Calculated properties

sinoite (disilicon dinitride oxide), Sn incorporated on the Si sublattice (SnSi), charge 0, atom: O with 1 Si at 1.62 Å and 1 Sn at 1.92 Å, 1.9 Å from the defect / r²SCAN / ground-state q_Bader(O) -1.45 e / change in O Bader charge relative to the perfect crystal 0.19 e
gas-phase reaction RhCl3 + N2H4 → Rh(NH2NH)Cl2 + HCl / transition-state theory with Eckart tunneling on r2SCAN-D4//ωB97X-D3(BJ) (remark: the same calculation in ωB97M-V missed its lab check on rates; in ωB97M-V at 300 °C it's limited by collisions, so only an upper bound; a ground state's spin is unsure; overstated, as the saddle lies below the reactants) / decadic logarithm of the reaction rate constant in cm³ per molecule per second at 100 °C in the high-pressure limit -9.4 / decadic logarithm of the reaction rate constant in cm³ per molecule per second at 200 °C in the high-pressure limit -9.3 / decadic logarithm of the reaction rate constant in cm³ per molecule per second at 300 °C in the high-pressure limit -9.3 / decadic logarithm of the reaction rate constant in cm³ per molecule per second at 400 °C in the high-pressure limit -9.2
gas-phase reaction RhO2 → RhO + O / RPBE//PBE0-D3(BJ) (remark: not checked against measurements) / heat of reaction, ΔH, at 298 K 460.3 kJ mol⁻¹
interstitial Cu in amorphous Ti47N33O20, relaxation started from the biggest holes in the network, averaged over sites / r²SCAN (remark: this method missed its lab check; a learned potential made the glass; the glass settled further at some sites; single hops understate the barrier to diffusion) / min E_m (single hop) 0.77 eV / dissolution energy at the saddle point of the lowest-barrier hop, relative to bulk Cu 2.38 eV